Computed values

compound & case & theory & largest fluorine–tantalum–oxygen bond angle [degrees] \\
\hline
gaseous TaF4(OSiMe3)⁻ & doublet, anion of: tetrafluoro(trimethylsiloxo)tantalum & ωB97X-D3(BJ) & 119 \\